First-principles data

| formula | space group | case | functional | cell length a [Å] | unit cell dimension c [Å] | average of the 6 shortest interatomic distances from the doping site [Å] | relative change in volume per atom [%] |
|---|---|---|---|---|---|---|---|
| trigonal Sc2Se | P-3m1, trigonal | iodine replacing selenium (I_Se), 1 out of 9 | DFT-r2SCAN | 3.649 | 6.033 | 2.874 | 1.789 |